DFT results

r²SCAN run on Mo15Ta (Pm-3m, No. 221) finished: longitudinal speed of sound in a polycrystal = 6.415 km/s, transverse speed of sound in a polycrystal = 3.445 km/s, elastic Debye temperature = 456.8 K
PET-OMat-S (machine-learned potential) run on InMnNb6 (Pm-3, No. 200) finished: longitudinal speed of sound in a polycrystal = 5.346 km/s, transverse speed of sound in a polycrystal = 2.368 km/s, elastic Debye temperature = 305.1 K